{"formula": "F* on Al-terminated RuAl(100)", "case": "7 F adatoms per cell (9.8 nm⁻²), the most weakly bound one in its preferred site while the rest remain adsorbed", "xc": "rev-vdW-DF2", "h_F above the clean-surface top atomic plane [Å]": 1.55, "distance between F and the closest Al atom [Å]": 1.86, "distance from F to its nearest F neighbor in the adlayer [Å]": 2.86, "F Bader charge [e]": -0.91}